Computed values

hybrid DFT (HSE06) gives a neutral As self-interstitial (As_i) in Ga8AsSb7 (Amm2, No. 38) (32-site supercell, all Δμ = 0 relative to the elemental phases) a defect formation enthalpy ΔH_f of 2.59 eV.
r2SCAN+D3(BJ)-ATM gives a neutral P self-interstitial (P_i) in Al5In3PAs7 (Cm, No. 8) (48-site supercell, all Δμ = 0 relative to the elemental phases) (remark: doubtful: it includes the strain energy of another functional's geometry) a defect formation enthalpy ΔH_f of 2.60 eV.
PET-OMat-S (machine-learned potential) gives a neutral Si-on-Co antisite (SiCo) in yttrium cobalt silicide (YCoSi) (P4/nmm, No. 129) (24-site supercell, all Δμ = 0 relative to the elemental phases) a defect formation enthalpy ΔH_f of 0.89 eV.
hybrid DFT (HSE06) gives a neutral O vacancy (VO) (site 5 of 5) in lutetium disilicate (P21/m, No. 11) (44-site supercell, all Δμ = 0 relative to the elemental phases) a defect formation enthalpy ΔH_f of 6.02 eV.
DFT (r2SCAN) gives a neutral S vacancy (site 1 of 3) in La3CdAlS7 (P63) (24-atom cell, from the pure elements) a defect formation enthalpy ΔH_f of 4.42 eV.
DFT (LDA) predicts that a neutral Te vacancy (site 2 of 2) in Zn5S2SeTe2 (R3m) (40-atom cell, from the pure elements) has a defect formation enthalpy ΔH_f of 2.87 eV.
DFT (r2SCAN) predicts that a neutral Te vacancy (VTe) (site 2 of 3) in MoW3S5Te3 (Pm, No. 6) (24-site supercell, all Δμ = 0 relative to the elemental phases) (remark: doubtful: it includes the strain energy of another functional's geometry) has a defect formation enthalpy ΔH_f of 1.93 eV.
DFT (r2SCAN) predicts that a neutral Cr-on-Ca antisite (CrCa) in calcium chromium oxide (Ca2Cr3O8) (C2/m, No. 12) (26-site supercell, all Δμ = 0 relative to the elemental phases) has a defect formation enthalpy ΔH_f of 3.08 eV.
hybrid DFT (HSE06) predicts that a neutral S vacancy (VS) (site 2 of 2) in Cd4S3Se (P-4m2, No. 115) (32-site supercell, all Δμ = 0 relative to the elemental phases) (remark: doubtful: it includes the strain energy of another functional's geometry) has a defect formation enthalpy ΔH_f of 3.00 eV.
PET-OMat-S (machine-learned potential) predicts that a neutral S vacancy (VS) (3-fold site) in iron sulfide (Fe3S8) (R-3, No. 148) (supercell size: 33 atoms, chemical potential limit: S-rich) has a defect formation enthalpy ΔH_f of 1.93 eV.
DFT (PBEsol) gives a neutral Ni vacancy (VNi) (next to 6 Ni and 6 Pt) in Pt-Ni compound Pt7Ni5 (P2/m, No. 10) (supercell size: 24 atoms, chemical potential limit: Pt-rich) (remark: doubtful: it relaxed to a cell whose proportions differ from the given one's by over 8%) a defect formation enthalpy ΔH_f of 1.36 eV.
DFT (PBEsol) gives a neutral In-on-As antisite (InAs) (site 7 of 7) in AlIn7PAs7 (Pmm2, No. 25) (32-site supercell, all Δμ = 0 relative to the elemental phases) a defect formation enthalpy ΔH_f of 2.01 eV.
DFT (PBEsol) predicts that a neutral Si vacancy (VSi) in tantalum ruthenium silicide (Ta2RuSi2) (C2/m, No. 12) (30-site supercell, all Δμ = 0 relative to the elemental phases) has a defect formation enthalpy ΔH_f of 3.50 eV.
DFT (LDA) predicts that a neutral N vacancy (VN) (next to 1 Al and 3 Ga) in Al3Ga4N3P4 (Cm, No. 8) (42-site supercell, all Δμ = 0 relative to the elemental phases) (remark: doubtful: it includes the strain energy of another functional's geometry) has a defect formation enthalpy ΔH_f of 3.07 eV.
DFT (r2SCAN) predicts that a neutral Pt vacancy (VPt) (site 5 of 5) in Ru-Pt-Pd compound RuPt14Pd (P4/mmm, No. 123) (32-site supercell, all Δμ = 0 relative to the elemental phases) has a defect formation enthalpy ΔH_f of 0.89 eV.
r2SCAN+D3(BJ) predicts that a neutral Zn-on-Hf antisite (ZnHf) in Hf-Cu-Zn compound Hf4CuZn (P4/mcc, No. 124) (24-site supercell, all Δμ = 0 relative to the elemental phases) has a defect formation enthalpy ΔH_f of 0.45 eV.